First-principles data

1. cubic CdAg₂Ce (Fm3̄m): r²SCAN (remark: doubtful) ΔE_f -0.22 eV/atom
2. tetragonal Ca₄GeTe₅ (I4): r²SCAN ΔE_f -1.51 eV/atom
3. BaCaMg (P4/nmm): GGA-PBEsol ΔE_f -0.04 eV/atom
4. orthorhombic Cs₂H₂FCl₃ (Fmm2): r²SCAN ΔE_f -1.71 eV/atom
5. cubic Li₂NaSb (Fm3̄m): SevenNet-l3i5 (machine-learned potential) ΔE_f -0.58 eV/atom
6. tetragonal Ga₄InCuY (P4/mmm): GGA-PBEsol ΔE_f -0.33 eV/atom
7. tetragonal Pt₅TiP (P4/mmm): PET-OMat-S (machine-learned potential) ΔE_f -0.70 eV/atom
8. cubic Al₄LuY₃ (Im3̄m): r²SCAN ΔE_f -0.45 eV/atom
9. Zr3V2CN4 (P3m1): HSE (remark: doubtful) ΔE_f -1.00 eV/atom
10. rhombohedral Ga₂CO (R3̄m): optB86b-vdW (remark: doubtful: it includes the strain energy of another functional's geometry) ΔE_f -0.45 eV/atom
11. YPt4Ag (F-43m): MS-B86bl ΔE_f -0.75 eV/atom
12. tetragonal TaZr₃Si₄Te₄ (I4mm): rVV10 ΔE_f -0.61 eV/atom